First-principles data

MS2 predicts that a 2D sheet of GST124 has an electron affinity (EA) of 4.12 eV.